Calculated properties

Crystal; Space group; System; Method; Result
rhombohedral KCuC2N2; R-3m, no. 166; -; HSE; "calculated direct gap Eg,dir 4.699 eV; orientationally averaged effective hole mass (harmonic average) 4.685 mₑ"
PoBiBr; P3m1; -; DFT-LDA; calculated direct gap Eg,dir 0.642 eV
Sn2Pb2SSe3; P3m1; -; HSE; calculated direct gap Eg,dir 1.346 eV
monoclinic C10H4F3NO2S; P21/c, no. 14; at 4 GPa; rVV10; calculated direct gap Eg,dir 2.529 eV
monoclinic Mg2ZrGeN4; P2/m, no. 10; on the lattice of Mg2ZrSnN4; r²SCAN; calculated direct gap Eg,dir 0.578 eV
I2Br; C2; +0.5% uniaxial strain along [100]; r2SCAN+D3(BJ); calculated direct gap Eg,dir 1.724 eV
triclinic C6H8Al2O4; P-1, no. 2; -; HSE06+D3(BJ); calculated direct gap Eg,dir 4.404 eV
orthorhombic C5H3I2N; Fmm2, no. 42; -; BEEF-vdW; calculated direct gap Eg,dir 3.493 eV